Computed values

Task: estimate the DFT-PBEsol result for a neutral V_Ag center (site 1 of 2) in Ag (C2/m) (27-atom simulation cell, with respect to the elemental phases) (remark: doubtful).
Answer: defect formation energy 0.92 eV